Q: What does HSE06//r2SCAN+rVV10 give for an isolated Ag adatom on single-layer WS2 (remark: the same calculation in r2SCAN+rVV10 missed its lab check on barriers)?
A: The adatom migration barrier for hopping in the most favourable direction is 0.040 eV.

Q: What does PBEsol give for a foreign Bi atom on the (111) crystal face of Cu (copper) (space group Fm-3m) (unreconstructed vicinal (332), close-packed B-type steps (triangular microfacet), terrace width 11.7 Å, one Bi per 7.6 Å of step length, Bi adatom at an hcp terrace site)?
A: The z − z(unrelaxed terrace) is 2.05 Å and the minimum Bi-Cu distance is 2.58 Å.

Task: estimate the PBEsol result for the band of the Al-C stretch of CH3 bonded to Al (mixed with the rock of CH3 bonded to Al; one mode per cell) at the reacting site after the step AlMe3 → AlMe2* + Me* on Ru(0001), with a quarter layer of O in hcp hollows (2×2) (1.0 nm² cell) (remark: not checked against measurements; the product may have lower forms).
Answer: infrared intensity per cell for polarization perpendicular to the surface 16 km/mol

Task: estimate the PBEsol result for AlSb (aluminium antimonide) (space group F-43m) (tensile loading in the [110] direction, uniaxial stress state).
Answer: true tensile stress at 15% strain 8.10 GPa, true tensile stress at 17.5% strain 8.47 GPa, true tensile stress at 20% strain 8.42 GPa and true tensile stress at 22.5% strain 7.26 GPa

Q: What does HSE06 on r2SCAN geometries give for a Zn atom (bonded to 4 O at 1.97 to 2.06 Å) in Ga-Zn-O in the amorphous phase (Ga:Zn at. ratio 5:1) (quenched structure 3, no defects) (remark: such values missed their lab check; a learned potential made the glass)?
A: The ⁶⁷Zn quadrupole coupling constant (C_Q) is -18.2 MHz.

Task: estimate the PW6B95-D3(BJ)//ωB97X-D3(BJ) result for Mo(C6H6)(CO)2 + SiH2Cl2 → Mo(SiH2Cl)(C6H6)Cl(CO)2 (gas phase, oxidative addition) (remark: the same calculation in ωB97M-V missed its lab check on activation energies; part of the path wasn't followed, so the barrier may be higher).
Answer: singlet TS enthalpy relative to isolated reactants (T = 298 K) -56.3 kJ mol⁻¹

Q: What does HSE06 on r2SCAN geometries give for an O atom (bonded to 1 Ga and 3 Zn; 2.79 Å from the defect) at an O vacancy with one H 4.4 Å away (charge +1; as H on metal; the missing O was bonded to 2 Ga and 1 Zn; the metals nearest to the vacant site are Ga at 1.8 Å, Ga at 2.0 Å, Zn at 2.7 Å, Zn at 2.9 Å and Zn at 3.2 Å) in amorphous InGaZnO4 generated with a cooling rate of 3 K/ps (remark: such values missed their lab check; a learned potential made the glass)?
A: The C_Q (e²qQ/h) of ¹⁷O is 2.64 MHz.

Task: estimate the rev-vdW-DF2 result for subsurface fluorine occupying an interstitial position in Si-terminated PtSi(011) (b < a < c setting, least strongly bound F of an adlayer of 5.1 nm⁻² (4/cell), others kept on the surface, lowest-energy subsurface site ≤ 2.37 Å deep).
Answer: lowest of the three vibrational frequencies of F (host atoms fixed) 164 1/cm, second lowest of the three F normal-mode frequencies in a rigid host 245 1/cm and highest of three vibrational eigenfrequencies with only the F atom free to move 533 1/cm

Task: estimate the r2SCAN on r2SCAN+rVV10 geometries result for a surface F atom (bonded to Al, and to Ga of the adsorbate; 0.1 Å below the adsorbate-free surface's top heavy atom; one of 2 alike) beside reacted GaMe3 (split into C2H6Ga (on Al and F) and CH3 (on Al)) on AlN(0001), with three F for every four top Al atoms (coverage 1.00 per nm²) (remark: the slab has an unscreened polarization field; other products may be lower).
Answer: Bader atomic charge q(F) in the electronic ground state -0.84 e, Q_Bader of F (final state, incl. core-hole charge) -0.05 e and initial-state ΔBE(F 1s) range across like atoms (max − min) 0.06 eV

Task: estimate the r2SCAN+rVV10 result for the etch step (*Ge)SiCl3 + H(g) → *Ge• + SiHCl3(g) (H• breaking the last Si-Ge back bond, from the Si side; once the site has reacted with 2 Cl2) on Cl-covered Si0.5Ge0.5(100) surface (2×1, 1 Cl on each dimer atom) (at a site with one Si that starts bonded to Cl at 2.07, Cl at 2.07, Cl at 2.08, Cl at 2.69 and Ge at 2.55 Å, whose 2.55 Å bond breaks, 1.22 nm² cell) (remark: includes the strain of a crowded layer; may include the relief of strain in an etched pit; one random arrangement of the alloy; other bonds change too).
Answer: change in zero-point energy from isolated reactants to isolated products 0.22 eV

Task: estimate the r²SCAN result for the N_{O}-Al_{Ge} complex in rutile germanium(IV) oxide (space group P4_2/mnm) (charge +4, C1 symmetry, local vibrational mode: the 4th highest of 4 found about its light atoms, mainly a stretch of O-Al) (remark: the defect has a further local mode, which wasn't calculated; further local modes may be missing; may lie within the host's longitudinal optical band).
Answer: normalized kinetic energy distribution (KED) weight in the mode for a neighboring O atom 1.74 Å away from the defect's Al 0.48, proportion of the vibrational mode's kinetic energy localised on the aluminum of the defect 0.16 and normalized kinetic energy distribution (KED) weight in the mode for a neighboring O atom 1.75 Å away from the defect's Al 0.07

Task: estimate the ωB97X-D3(BJ) result for vapor-phase SiF2 insertion into a bond of SiCl(CH3)3 producing CH3SiCl(CH3)SiF2CH3.
Answer: Δ‡S at 298 K and 1 bar (singlet PES, referenced to separated reactants) -170.7 J/(mol K) and zero-point energy correction to the activation enthalpy from separated reactants (singlet pathway) 5.2 kJ mol⁻¹

Q: What does RPBE give for TaAl3 (tantalum trialuminide) (space group I4/mmm) (D0₂₂ lattice strained normal to the (001) plane, in-plane lattice parameters held fixed) (remark: past the first instability in r2SCAN)?
A: The true tensile stress at 18% strain is 26.5 GPa, the true tensile stress at 21% strain is 27.4 GPa, the true tensile stress at 24% strain is 27.7 GPa, the true tensile stress at 27% strain is 27.4 GPa and the true tensile stress at 30% strain is 26.7 GPa.

Task: estimate the ωB97X-D3(BJ) result for gaseous Cu(Me-amd)2 (name: bis(N,N'-dimethylacetamidinato)copper).
Answer: center–ligand internuclear distance R(Cu–N) 2.002 Å, smallest N–Cu–N bond angle 66 deg and maximum N-Cu-N angle 180 deg

Task: estimate the HSE06 on r2SCAN geometries result for the O atom (of those within 4 Å) whose 1s level changes most at an O vacancy (charge 0) in amorphous In-Ga-Zn oxide (In:Ga:Zn = 3:2:1) (remark: such values missed their lab check; a learned potential made the glass; some sites may ionize in a larger cell; some sites aren't minima in HSE06; some sites include a lasting rearrangement of the glass).
Answer: average magnitude of C_Q = e²qQ/h for ¹⁷O across 32 sites 4.27 MHz, smallest magnitude of C_Q = e²qQ/h for ¹⁷O among 32 sites 2.03 MHz, unsigned ¹⁷O QCC (C_Q), max. over 32 sites 6.05 MHz, 1σ width of the distribution of oxygen-17 quadrupolar coupling (C_Q) magnitudes over 32 sites 1.26 MHz, mean abs(C_Q) of ¹⁷O bonded to 2 In and 1 Ga (7 sites) 4.69 MHz and site-averaged ¹⁷O quadrupolar coupling magnitude abs(C_Q) over 3 sites bonded to 3 In 5.54 MHz

Task: estimate the LDA result for planar-constrained hexagonal h-AlN with 16.7% of the cations replaced by Be and 16.7% by Si (stress-free, Al32Be8Si8N48 SQS supercell, one configuration) (remark: not checked against measurements).
Answer: a-axis length 3.192 Å and unit-cell parameter c 4.111 Å

Task: estimate the r2SCAN+rVV10 result for the band of the O-H stretch of OH bonded to Hf and Si (one mode per cell) at the reacting site before the step Hf-O-H* + InMe3 → Hf-O-InMe2* + CH4 (earlier: HfCl4 binds at O-H and loses Cl as HCl, then H2O replaces the grafted group's Cl with OH, releasing HCl (three times)) on α-cristobalite SiO2(101) with 4.9 single silanols per nm² (1.6 nm² cell) (remark: such values missed their lab check in r2SCAN+rVV10).
Answer: harmonic normal-mode frequency 3693 1/cm, anharmonic wavenumber estimated from a Morse potential 3501 1/cm and harmonic vibrational frequency upon H-to-D isotopic substitution 2688 1/cm

Task: estimate the PBEsol ΔSCF on r2SCAN+rVV10 geometries result for a surface O atom (bonded to H and 2 Al, and to Ru of the adsorbate; donating 2 H bonds to O; level with the adsorbate-free surface's top heavy atom; one of 2 alike) beside the adsorbed product of the step O-H* + RuCp2 → O-Ru(C5H5)* + CpH on hydroxylated alpha-phase Al2O3 (0001) with 15.3 × 10¹⁴ bridging OH groups per cm² (adsorbed at an areal density of 0.73/nm²) (remark: its lab check passed, but had no case like this; the product may have lower forms).
Answer: O 1s chemical shift referenced to the substrate's own O 1s line 1.56 eV

Task: estimate the rev-vdW-DF2 result for an ordered monolayer of the thiol C11H24OS (R-SH → RS* + ½ H2, R = 11-hydroxyundecyl) on (111) face of bare iridium (5.24 × 10¹⁴ molecules/cm², 1 per cell) (remark: not checked against measurements).
Answer: φ (uncoated substrate) 5.79 eV

Q: What does PBE0-D3(BJ)/SMD//B3LYP-D4 with no outer waters give for the aqueous equilibrium [Sn(H2O)5]²⁺ + I⁻ ⇌ [SnI(H2O)5]⁺ (remark: the same calculation in ωB97M-V/SMD missed its lab check; the method's mean absolute error on like measurements is 10.0 log units; a structure keeps a stray imaginary mode)?
A: The log10 of the stability constant at 25 °C is 5.4.

Q: What does HSE06 on r2SCAN geometries give for a Ga atom (bonded to 4 O; 3.84 Å from the defect) at interstitial H (charge +1; as a hydroxyl; nearest metals In at 2.5 Å, Ga at 2.7 Å, In at 2.7 Å, In at 2.8 Å and Ga at 2.9 Å) in In-Ga-O in the amorphous phase (In:Ga at. ratio 1:1) (remark: such values missed their lab check; a learned potential made the glass)?
A: The NQCC C_Q for Ga-71 is -17.5 MHz.

Q: What does r2SCAN-D4//ωB97X-D3(BJ) give for the gas-phase dissociation Co(EtCp)F → CoF + EtCp (remark: not checked against measurements; a ground state's spin is unsure)?
A: The ΔE_diss(0 K) is 3.54 eV.

Task: estimate the HSE06 ΔSCF on r2SCAN+rVV10 geometries result for an Al atom (in C2H6Al; bonded to 2 C, and to 2 O and 2 Mg of the surface) of the adsorbed product of the step AlMe3 → AlMe2* + Me* on clean MgO(100) slab (adsorbed at an areal density of 0.71/nm²) (remark: its lab check passed, but had no case like this; its calibration, in a metal, may not carry over; the product may have lower forms).
Answer: BE(Al 2p3/2) relative to E_vac of the surface prior to adsorption (single-line experimental calibration) 77.29 eV

Task: estimate the HISS + one-dimensional multiphonon theory with HSE06 coupling result for the Vac_{C}-P_{C} complex in 4H-carborundum (first defect on the hexagonal (h) and second on the cubic (k) C site, net magnetic moment 0 μB when the charge is +1 and 1 μB when it is 0) (remark: one charge is never the lowest (negative U); from an extrapolated curve; other routes probably dominate; such values missed their lab check badly, and real capture can be far faster).
Answer: direct multiphonon-emission cross section for conduction-band electron capture at 300 K, q = +1 3.4e-16 cm²

Q: What does r2SCAN+rVV10//rev-vdW-DF2 give for the reaction Ni(iPr-dad)2* → Ni(iPr-dad)* + iPr-dad* on Ni/Si-terminated NiSi(111) precovered with 2.6 H per nm² (1.54 nm² cell, iPr-dad: 1,4-diisopropyl-1,4-diazabutadiene) (remark: the same calculation in rev-vdW-DF2 missed its lab check on clean surfaces' barriers; the layer rearranges into a higher form than its reference, and a lower one may exist; the clean surface's value is doubtful; DFT didn't follow the whole path; the saddle is mainly another motion than the bond's breaking; it binds differently on the clean surface)?
A: The ΔETS relative to the clean surface (gas-phase reference for both) is 1.21 eV.

Q: What does ωB97M-V/C-PCM//B3LYP-D4 give for the aqueous ScCl2(H2O)-NHSc(OH)2(H2O) + H3PO4 reaction (Sc–N cleavage, ScN cluster model) (3 additional explicit water molecules, 1 M etchant, pathway in which the metal first binds the incoming group) (remark: this method missed its lab check; rough, as its top isn't a saddle; the metal has fewer neighbors than in many solids, so may react far more easily than its film; the metal may hold too few waters; ωB97M-V's barriers on metals are below measured ones; forms with a further bridge, which can be much lower, were left out)?
A: The maximum Gibbs energy rise from the reactants or any on- or off-path minimum to a later transition state at 25 °C is 75.3 kJ mol⁻¹ and the log10 of the reaction rate per bond in 1/s from the Eyring equation at 25 °C with 1 M etchant is -0.4.

Task: estimate the PBE0-D3(BJ)//ωB97X-D3(BJ) result for the gas-phase dissociation Ge(OH)(iPr-amd) → Ge(OH) + iPr-amd (iPr-amd: N,N'-diisopropylacetamidinato) (remark: not checked against measurements).
Answer: ΔE_diss(0 K) 3.68 eV

Task: estimate the RPBE on r2SCAN geometries result for migration of the Sb interstitial in Pd2Si (dipalladium silicide) (space group P-62m) (remark: not checked against measurements; a lower, disordered structure isn't counted).
Answer: migration barrier Em (∥ [001]) 2.82 eV, Em (3D), upper bound 3.37 eV and dissolution energy of Sb at the rate-limiting saddle point (reference: bulk antimony) 3.84 eV

Q: What does DD-PBE0 on HSE06 geometries give for Si on B's site next to interstitial H in h-BN (space group P63/mmc) (at the measured lattice, charge +1, spin 1/2, about Cs symmetry, nucleus: B with 3 N at 1.44 to 1.45 Å, 3.19 Å from the atom with the most spin, mean of 2 alike) (remark: this charge is never the stable one)?
A: The isotropic ¹¹B hyperfine coupling constant is -1.91 MHz, the ¹¹B anisotropic hyperfine constant b (A∥ = a + 2b) is 1.04 MHz, the boron-11 quadrupole coupling constant (QCC) is 3.72 MHz and the ∫(ρ↑ − ρ↓) dV over the atom's Voronoi cell is 0.005 electrons.

Task: estimate the r2SCAN+rVV10 result for the reaction O-H* + O-GaMe2* → (O)2GaMe* + CH4 (later ligand exchange; following O-H* + GaMe3 → O-GaMe2* + CH4; the grafted Ga is bonded to one O and one OH of the surface) on Si(100)-(2×1) fully terminated by H–Si–Si–OH dimers, all oriented the same way along the row (simulation cell of area 1.18 nm²).
Answer: zero-point energy correction to the activation energy -0.11 eV and zero-point correction to the reaction energy to the separated products -0.03 eV

Q: What does HSE06 give for interstitial O at the interface between SiO2 and Si0.75Ge0.25(001) strained to the Si lattice (in Si0.75Ge0.25, 1.7 Å from interface 1, bonds to 3 Si in charge state +2, to 2 Si in charge state 0) (remark: one site in one model; shallow levels aren't counted)?
A: The thermodynamically stable charge state for all Fermi levels in the Si0.75Ge0.25 gap is 0.00 e.

Q: What does HISS give for a Be_{Zr} center in monoclinic zirconium(IV) oxide (space group P2_1/c) (overall spin moment 1 μB when the defect charge is -1, 0 μB when it is -2) (remark: it has rearranged away from the named sites; one charge is never the lowest (negative U); such values missed their lab check)?
A: The spectral width of the emission at T = 0 K (e⁻ capture, initial q = -1) is 0.65 eV.